Within HSE06 hybrid DFT, the (11-20) facet of Sn₂Ni₃Zr₂ (space group R3m, no. 160) (film 8.7 angstroms in thickness) (remark: doubtful: it includes the strain energy of another functional's geometry) is found to have an E_surf of 1.82 J/m^2.

Within r2SCAN meta-GGA, W substituting for Si in In2Si2O7 (space group C2/m) (25% W) is found to have a total magnetization of the cell of 1.969 Bohr magnetons.

Within r2SCAN meta-GGA, a neutral missing Br atom (v_Br) in FeNaCs₂Br₆ (space group I4/mmm, no. 139) (30-atom simulation cell, with respect to the elemental phases) (remark: not the ground state) is found to have a defect formation energy of 1.37 eV.

Within HSE06 hybrid DFT, a neutral missing Rb atom (v_Rb) (site 1 of 3) in ordered Cs₀.₅Rb₁.₅CdSn (space group Pm, no. 6) (32-atom simulation cell, with respect to the elemental phases) (remark: doubtful: it includes the strain energy of another functional's geometry) is found to have a defect formation energy of 1.11 eV.

Within r2SCAN meta-GGA, SrZnRhSn2 (space group P4/nmm) is found to have a lattice parameter a of 4.612 Å, a unit-cell parameter c of 10.96 Å, a density of 7.031 g/cc, a nearest-neighbor distance averaged over all atoms of 2.822 Å and a separation of the closest pair of atoms of 2.606 Å.

Within TM, a Hg-on-Al substitution (Hg_Al) in cubic Al₃Ti (substituted fraction x = 1/24) is found to have a density of states within about 0.4 eV of the Fermi energy of 0.537 states/eV per atom.

Within DFT-LDA, a P-on-Se substitution (P_Se) (next to 3 Pt) in PtSn₃S₆Se₂ (space group P3m1, no. 156) (substituted fraction x = 1/6) (remark: doubtful: it includes the strain energy of another functional's geometry) is found to have a ΔE_sub of 0.64 eV.

A Cd-on-Sn substitution (Cd_Sn) (next to 4 Ag and 8 Cu) in Sn₂Cu₃Ag₃ (space group P4mm, no. 99) (substituted fraction x = 1/8) was studied in r2SCAN meta-GGA, where its density of states within about 0.4 eV of the Fermi energy equals 0.251 states/eV per atom.

Within DFT-LDA, the (100) facet of Bi₂RbBr₇ (space group P-1, no. 2) (film 14.7 angstroms in thickness) is found to have a CBM depth below vacuum of 4.45 eV.

Within HSE06 hybrid DFT, In₂La₃Ba (space group Pmc2₁, no. 26) is found to have a density of states within about 0.4 eV of the Fermi energy of 0.769 states/eV per atom.

GaAlS₂Te (space group Cm, no. 8) was studied in r2SCAN meta-GGA, where its atomic volume equals 25.0 Å³/atom.

The (010) facet of Pt₂FeZr₅ (space group Pbam, no. 55) (film 10.3 angstroms in thickness) was studied in HISS, where its vacuum work function equals 3.52 eV.

Within DFT-LDA, a Br-on-F substitution (Br_F) (3-fold site) in CrNa₂F₄ (space group P2₁/c, no. 14) (substituted fraction x = 1/16) is found to have a total magnetization of the cell of 16 Bohr magnetons and a maximum spin magnetic moment on a single atom of 3.990 Bohr magnetons.

The (010) facet of Bi₂Rh (space group P2₁/c, no. 14) (film 3.4 angstroms in thickness) was studied in r2SCAN meta-GGA, where its density of states within about 0.2 eV of the Fermi energy equals 0.847 states/eV per atom.

Within r2SCAN meta-GGA, the (001) surface of CoPt5Ni6 (space group Immm) (11.2 Å film) is found to have a density of states within about 0.2 eV of the Fermi energy of 1.136 states/eV per atom, a spin polarisation near the Fermi level of -62.03 % and a maximum spin magnetic moment on a single atom of 2.186 Bohr magnetons.

Within DFT-LDA, Hf3Co2Ga4 (space group P3) is found to have a density of states within about 0.4 eV of the Fermi energy of 0.523 states/eV per atom.

Mg3Y3Ir2Au (space group P-62m) was studied in DFT (PBEsol), where its density of states within about 0.2 eV of the Fermi energy equals 0.646 states/eV per atom, its Hill-averaged shear modulus G_H equals 32.35 GPa, its polycrystalline Young's modulus (Hill) equals 86.97 GPa, its elastic stiffness coefficient c11 equals 131.7 GPa, its elastic stiffness coefficient c12 equals 68.59 GPa and its elastic stiffness coefficient c13 equals 78.58 GPa.

A W-on-Co substitution (W_Co) in AlCoMn₂ (space group F-43m, no. 216) (substituted fraction x = 1/8) was studied in HSE06 hybrid DFT (remark: doubtful: the moment doesn't fit the electron count, so bands are partly filled on this k-mesh), where its theoretical highest occupied to lowest unoccupied eigenvalue gap equals 0.000 eV, its total magnetization of the cell equals 61.75 Bohr magnetons and its maximum spin magnetic moment on a single atom equals 3.772 Bohr magnetons.

Within DFT (PBEsol), an As-on-S substitution (As_S) (site 1 of 3) in AlCrLa₃S₇ (space group P6₃, no. 173) (substituted fraction x = 1/14) is found to have a ΔE_sub of 2.29 eV.

Within DFT (PBEsol), a La-on-Y substitution (La_Y) in B1 YN (substituted fraction x = 1/27) is found to have a theoretical highest occupied to lowest unoccupied eigenvalue gap of 0.083 eV.

Within N12-SX, ordered Ge₀.₅Si₀.₅O₂ (space group I4₁md, no. 109) is found to have a theoretical widest gap in the density of states around E_F of 5.694 eV and a theoretical highest occupied to lowest unoccupied eigenvalue gap of 5.694 eV.

Within mBEEF, a (11-20) film of LaCrAs2 (about 8 Å thick (on the ordered crystal's own axes)) is found to have a vacuum work function of 3.75 eV.

Within r2SCAN-L, a Fe-on-W substitution (Fe_W) in VTi₂WC₄ (space group R-3m, no. 166) (substituted fraction x = 1/4) is found to have a density of states within about 0.4 eV of the Fermi energy of 0.376 states/eV per atom.

Within HSE06 hybrid DFT, CaAl2Te4 (space group P4/nbm) is found to have a theoretical direct band gap of 2.046 eV.

Within HSE06 hybrid DFT, a P-on-C substitution (P_C) (site 2 of 4) in Ti₂Hf₅C₇ (space group C2/m, no. 12) (substituted fraction x = 1/21) is found to have a density of states within about 0.4 eV of the Fermi energy of 0.098 states/eV per atom.

Within SevenNet-l3i5 (machine-learned potential), a Si-on-B substitution (Si_B) in AlLi₂BS₄ (space group I-4, no. 82) (substituted fraction x = 1/8) is found to have a ΔE_sub of -0.60 eV.

Within r2SCAN+SOC, the (110) surface of CaLaZn (space group I4mm) (5.1 Å film) (remark: doubtful: it includes the strain energy of another functional's geometry) is found to have an E_surf of 0.72 J/m^2.

Within DFT (PBEsol), a Co-on-Ge substitution (Co_Ge) in GaMnGe (space group P4/nmm, no. 129) (substituted fraction x = 1/8) is found to have a ΔE_sub of 0.18 eV.

A Pt-on-Ru substitution (Pt_Ru) in IrRuYB₂ (space group I-4m2, no. 119) (substituted fraction x = 1/5) was studied in SevenNet-l3i5 (machine-learned potential), where its ΔE_sub equals -0.22 eV.

Within DFT (PBEsol), the (100) facet of GaIn₄Hf₂ (space group P4/mbm, no. 127) (film 5.0 angstroms in thickness) is found to have an E_surf of 1.27 J/m^2.

A Cu-on-Mg substitution (Cu_Mg) in ZrMgSb₂ (space group P-3m1, no. 164) (substituted fraction x = 1/9) was studied in DFT (PBEsol), where its ΔE_sub equals 1.14 eV.

The (101) facet of Zn₂RuTi₃ (space group P4/mmm, no. 123) (film 8.8 angstroms in thickness) was studied in DFT-LDA (remark: doubtful: it includes the strain energy of another functional's geometry), where its E_surf equals 2.61 J/m^2.